Computed values

We ran DD-PBE0 on HSE06 geometries on the nitrogen–scandium complex (N<sub>i</sub>–Sc<sub>Al</sub>) in 2H-AlN (charge 0, spin 1/2, about Cs symmetry, nucleus: N with 4 Al at 1.87 to 1.91 Å, 3.01 Å from the atom with the most spin, mean of 2 alike) and found that its isotropic ¹⁴N hyperfine coupling a is 2.97 MHz, its axial ¹⁴N hyperfine coupling b (A∥ = a + 2b) is 0.72 MHz, its quadrupole coupling eQVzz/h of ¹⁴N is 0.26 MHz and its net spin on the atom (in its Voronoi cell) is 0.012 electrons.